First-principles data

1. a-TiO2 slab with 4.1 surface OH per nm², H2O adsorbed on a full inhibitor layer of ethanol (bound by EtOH + OH* → C2H5O* + H2O; 4.1 per nm²), cell footprint 1.46 nm²: r2SCAN+rVV10 (remark: one patch of a glass that a learned potential made) closest O···Ti contact, O of the molecule to Ti of the surface 2.24 Å, closest H···O contact, H of the molecule to O of the surface 1.59 Å, maximum relative elongation of the molecule's O–H bonds on adsorption 5 %, Bader charge of the adsorbate 0.01 e
2. bare TiN(100) surface, tricarbonyl(trimethylenemethane)ruthenium adsorbed on a full inhibitor layer of 3-hexyne (bound by hexyne → C6H9* + ½ H2; 2.8 per nm²), cell footprint 1.78 nm²: r2SCAN+rVV10 (remark: its electronic state is in doubt) closest O···Ti contact, O of the molecule to Ti of the surface 2.50 Å, elevation of the precursor's Ru above the highest non-hydrogen atom of the undisturbed layer 0.6 Å, Bader charge of the adsorbate -0.04 e